First-principles data

RPBE//rev-vdW-DF2 gives an adlayer of acac on Al/Cu-terminated θ-CuAl2(101) (1.88 nm² cell, acac: acetylacetonate) (remark: not checked against measurements; the surface itself rearranges) a coverage-dependent average formation energy per adsorbate, θ = 4.3 nm⁻², relative to CH$_4$, H$_2$O and H$_2$ in the gas phase of 6.46 eV.
optB88-vdW//rev-vdW-DF2 predicts that CH$_3$O adlayer on the Ir(100) surface (periodic surface cell of 1.19 square nanometres) (remark: at best metastable in rev-vdW-DF2; a forced packing, past saturation) has a coverage-dependent average formation energy per adsorbate, θ = 11.8 nm⁻², relative to CH$_4$, H$_2$O and H$_2$ in the gas phase of 1.59 eV.
r2SCAN+rVV10//rev-vdW-DF2 gives an adlayer of C2H5 on Al-terminated Ni2Al3(10-11) (1.21 nm² cell) (remark: not checked against measurements; a forced packing, past saturation) an average formation energy per adsorbate with respect to CH$_4$ and H$_2$ gases, 9.1 adsorbates/nm² of 1.52 eV and an average formation energy per adsorbate with respect to CH$_4$ and H$_2$ gases, 9.9 adsorbates/nm² of 1.76 eV.
optB88-vdW//rev-vdW-DF2 predicts that an adlayer of iPr-amd on Al-terminated NiAl(100) (1.49 nm² cell, iPr-amd: N,N'-diisopropylacetamidinate) (remark: not checked against measurements; a forced packing, past saturation) has a coverage-dependent average formation energy per adsorbate, θ = 2.7 nm⁻², relative to CH$_4$, NH$_3$ and H$_2$ in the gas phase of 5.80 eV.